DFT results

With r²SCAN+D3(BJ), we obtain for InSeS [P21/c] an electron effective mass m* of 0.47 m_0.
With DFT-r2SCAN, we obtain for ordered ZnS0.25Se0.5Te0.25 [Amm2] an electron effective mass m* of 0.15 m_0.
Calculations on BaMoO4 [P21/m] with DFT (LDA) (remark: doubtful) yield an electron effective mass m* of 4.32 m_0.
Calculations on KSnBr3 [R3c] with vdW-DF-cx yield an electron effective mass m* of 0.79 m_0.
With DFT (LDA), we obtain for VInAsF6 [P3] (remark: doubtful) an electron effective mass m* of 1.37 m_0.
Calculations on NaO3At [R3c] with DFT-r2SCAN yield an electron effective mass m* of 0.35 m_0.
Calculations on Rb2SeI6 [Fm-3m] with DFT-PBEsol yield an electron effective mass m* of 0.18 m_0.
With DFT (LDA), we obtain for RbNaLi2S2 [P4mm] an electron effective mass m* of 0.33 m_0.